Simulation summary

- AlSbTeZn (space group No. 160), In_Zn: HSE transition level (-1/+1) above E_v 1.65 eV, transition level (-1/+1) below E_c 0.40 eV